Calculated properties

Compound & Space group & System & Theory & Lowest optical phonon at the zone centre (negative if imaginary) [cm⁻¹] \\
\hline
SnSiGe2 & P3m1 & - & DFT-LDA & 35.97 \\
Fr2BaSrF6 & Fm-3m & - & PET-MAD-S 1.6 (machine-learned potential) & -37.32 \\
AlGaHg2 & C2/m & on the lattice of Zn2GaAl & HSE & 60.65 \\
HfTiO & P3m1 & - & r²SCAN & 137.4 \\